First-principles data

Compound	Case	Functional	Remark	log10 of the rate coefficient in 1/s at 200 °C	log10 of the rate coefficient in 1/s at 300 °C	log10 of the rate coefficient in 1/s at 400 °C
O penetration into C49-TiSi₂ through its Si-terminated (021) surface	axes a < c < b, the most weakly bound atom of an adsorbed layer of 9.8 O atoms/nm² (8 per cell), with the others left on the surface, from its most stable site up to 2.37 Å deep to that 2.37 to 4.73 Å deep	r2SCAN+rVV10 + harmonic transition-state theory on rescaled rev-vdW-DF2 geometries and vibrations	not checked against measurements; the real surface would probably be partly covered by its own adatoms; the layer reconstructs the surface, and other reconstructions may be lower; a whole plane shifted sideways, so it may depend on the slab's size; metastable, as a structure with another adatom moved lies over 1 eV lower	-6.3	-2.9	-0.5